Computed values

Crystal, System, Theory, Remark, Result
"m-HfO2 (-111) slab in vacuum (P21/c, 5 cation layers)", "surface cell: 2 × 1, adsorbates: none", r2SCAN+rVV10, not checked against measurements; the k-mesh can miss a band edge, average ionization potential of the two surfaces 6.85 eV; E_vac − E_CBM averaged over both faces 2.62 eV; calculated E_g (counting any surface states) 4.2 eV
a free-standing (110) film of 8 cation layers cut from monoclinic (P21/c) Hf0.5Zr0.5O2, "Hf and Zr in alternate planes, in-plane lattice relaxed, with areas as cut, bare", one-shot HSE06 on r2SCAN+rVV10 orbitals and geometries, this method missed its lab check; the k-mesh can miss a band edge, mean bulk-based ionization potential (IP) of the top and bottom surfaces 6.93 eV
a free-standing (001) film of 6 cation layers cut from tetragonal (P42/nmc) ZrO2, "indexed on a 3.6 × 3.6 × 5.2 Å cell, with 1 H2O taken up on each face per 26 Å² cell", r2SCAN+rVV10, "not checked against measurements; the film left that phase as it relaxed, and what it became depends on the search; sensitive to the arrangement of H; the k-mesh can miss a band edge", average ionization potential of the two surfaces 7.13 eV; E_vac − E_CBM averaged over both faces 2.69 eV; calculated E_g (counting any surface states) 4.4 eV